| Formula | System | Method | Remark | Length of the shortest aluminum–oxygen bond [angstrom] | Largest bond length d(Al–O) [angstrom] | d(Al–F_ads) [angstrom] |
|---|---|---|---|---|---|---|
| clean α-Al₂O₃(0001) surface | surface Al atom (bonded to 3 O, and to F of the adsorbate; 0.3 Å above the adsorbate-free surface's top heavy atom; one of 2 alike) beside the adsorbed product of the step MoF6 → MoF5* + F*, θ = 0.73 nm⁻² | r²SCAN+rVV10 | the product may have lower forms | 1.71 | 1.81 | 1.76 |